DFT results

Nb2Pd8Pt (C2/m); r2SCAN; charge-current spin polarization Pj (majority spin positive): 0.00 %; smallest principal value of the plasma frequency tensor: 2.41 eV; largest principal plasma frequency: 2.84 eV; ρλ figure of merit: 19.4 10⁻¹⁶ Ω m²; ρ × λ (best axis): 17.9 10⁻¹⁶ Ω m²; worst-axis ρλ product: 21.5 10⁻¹⁶ Ω m²
TiN; r2SCAN; charge-current spin polarization Pj (majority spin positive): 0.00 %; smallest principal value of the plasma frequency tensor: 7.86 eV; largest principal plasma frequency: 7.86 eV; ρλ figure of merit: 6.0 10⁻¹⁶ Ω m²; ρ × λ (best axis): 6.0 10⁻¹⁶ Ω m²; worst-axis ρλ product: 6.0 10⁻¹⁶ Ω m²
SrGaGe (P63/mmc, hexagonal); r2SCAN+rVV10; charge-current spin polarization Pj (majority spin positive): 0.00 %; vF (rms): 4.75 10⁵ m/s; smallest principal value of the plasma frequency tensor: 2.42 eV; ρλ figure of merit: 30.5 10⁻¹⁶ Ω m²; ρ × λ (best axis): 22.8 10⁻¹⁶ Ω m²; worst-axis ρλ product: 36.8 10⁻¹⁶ Ω m²
RuBe4 (I4/m, tetragonal); r2SCAN; charge-current spin polarization Pj (majority spin positive): 0.00 %; smallest principal value of the plasma frequency tensor: 2.43 eV; largest principal plasma frequency: 3.35 eV; ρλ figure of merit: 31.2 10⁻¹⁶ Ω m²; ρ × λ (best axis): 25.1 10⁻¹⁶ Ω m²; worst-axis ρλ product: 35.5 10⁻¹⁶ Ω m²
Sn5S6 (C2/m, monoclinic); r2SCAN+rVV10; charge-current spin polarization Pj (majority spin positive): 0.00 %; vF (rms): 5.00 10⁵ m/s; smallest principal value of the plasma frequency tensor: 2.47 eV; ρλ figure of merit: 30.7 10⁻¹⁶ Ω m²; ρ × λ (best axis): 24.2 10⁻¹⁶ Ω m²; worst-axis ρλ product: 45.0 10⁻¹⁶ Ω m²
β-RhBi2; r2SCAN+D4; charge-current spin polarization Pj (majority spin positive): 0.00 %; vF (rms): 4.37 10⁵ m/s; smallest principal value of the plasma frequency tensor: 1.43 eV; maximum Drude plasma frequency: 2.29 eV; ρλ figure of merit: 70.3 10⁻¹⁶ Ω m²; ρ × λ (best axis): 55.1 10⁻¹⁶ Ω m²
CaCuSn (P63/mmc, hexagonal); r2SCAN; charge-current spin polarization Pj (majority spin positive): 0.00 %; smallest principal value of the plasma frequency tensor: 4.31 eV; largest principal plasma frequency: 6.61 eV; ρλ figure of merit: 13.1 10⁻¹⁶ Ω m²; ρ × λ (best axis): 8.3 10⁻¹⁶ Ω m²; worst-axis ρλ product: 18.4 10⁻¹⁶ Ω m²
Mo3Se4 (R-3, rhombohedral); r2SCAN; charge-current spin polarization Pj (majority spin positive): 0.00 %; smallest principal value of the plasma frequency tensor: 0.71 eV; largest principal plasma frequency: 1.10 eV; ρλ figure of merit: 82.6 10⁻¹⁶ Ω m²; ρ × λ (best axis): 69.9 10⁻¹⁶ Ω m²; worst-axis ρλ product: 129.6 10⁻¹⁶ Ω m²
Ag2Zn3 (C2/m); r2SCAN+rVV10; charge-current spin polarization Pj (majority spin positive): 0.00 %; vF (rms): 13.21 10⁵ m/s; smallest principal value of the plasma frequency tensor: 7.65 eV; ρλ figure of merit: 10.4 10⁻¹⁶ Ω m²; ρ × λ (best axis): 9.7 10⁻¹⁶ Ω m²; worst-axis ρλ product: 11.3 10⁻¹⁶ Ω m²
Zr2NiAs2 (P63/mmc); r2SCAN+rVV10; charge-current spin polarization Pj (majority spin positive): 0.00 %; vF (rms): 4.93 10⁵ m/s; smallest principal value of the plasma frequency tensor: 2.34 eV; ρλ figure of merit: 45.8 10⁻¹⁶ Ω m²; ρ × λ (best axis): 45.0 10⁻¹⁶ Ω m²; worst-axis ρλ product: 46.3 10⁻¹⁶ Ω m²
Nb2FeCo3 (P63/mmc, hexagonal); r2SCAN; charge-current spin polarization Pj (majority spin positive): 0.00 %
Cs4BaI5 (I4/m, tetragonal); r2SCAN; charge-current spin polarization Pj (majority spin positive): 0.00 %; smallest principal value of the plasma frequency tensor: 1.54 eV; largest principal plasma frequency: 2.04 eV; ρλ figure of merit: 59.3 10⁻¹⁶ Ω m²; ρ × λ (best axis): 43.7 10⁻¹⁶ Ω m²; worst-axis ρλ product: 72.1 10⁻¹⁶ Ω m²
Sc3C (C2/m, monoclinic); r2SCAN; charge-current spin polarization Pj (majority spin positive): 20 %; smallest principal value of the plasma frequency tensor: 1.51 eV; largest principal plasma frequency: 2.33 eV; ρλ figure of merit: 24.3 10⁻¹⁶ Ω m²; ρ × λ (best axis): 18.6 10⁻¹⁶ Ω m²; worst-axis ρλ product: 40.1 10⁻¹⁶ Ω m²
ScCrMn (Amm2, orthorhombic); r2SCAN; charge-current spin polarization Pj (majority spin positive): 0.00 %; smallest principal value of the plasma frequency tensor: 1.01 eV; largest principal plasma frequency: 1.11 eV; ρλ figure of merit: 48.7 10⁻¹⁶ Ω m²; ρ × λ (best axis): 46.7 10⁻¹⁶ Ω m²; worst-axis ρλ product: 51.9 10⁻¹⁶ Ω m²
Mo3B (Cmcm, orthorhombic); r2SCAN; charge-current spin polarization Pj (majority spin positive): 0.00 %; smallest principal value of the plasma frequency tensor: 3.85 eV; largest principal plasma frequency: 4.87 eV; ρλ figure of merit: 11.1 10⁻¹⁶ Ω m²; ρ × λ (best axis): 9.2 10⁻¹⁶ Ω m²; worst-axis ρλ product: 14.3 10⁻¹⁶ Ω m²
CaPd4Si3 (P4/mmm, tetragonal); r2SCAN; charge-current spin polarization Pj (majority spin positive): 0.00 %; smallest principal value of the plasma frequency tensor: 3.79 eV; largest principal plasma frequency: 5.42 eV; ρλ figure of merit: 11.7 10⁻¹⁶ Ω m²; ρ × λ (best axis): 9.6 10⁻¹⁶ Ω m²; worst-axis ρλ product: 20.4 10⁻¹⁶ Ω m²